At the PBEsol level, CaAs2 (calcium arsenide) [P21/m] shows a formation energy per atom of -0.75 eV per atom. At the r2SCAN level, Zn2Ga3AlO8 (zinc gallium aluminum oxide) [R-3m] shows a lattice parameter a of 5.862 angstrom, a c lattice constant of 14.24 angstrom, a ρ of 5.817 g cm⁻³ and an average nearest-neighbour interatomic distance of 1.947 angstrom.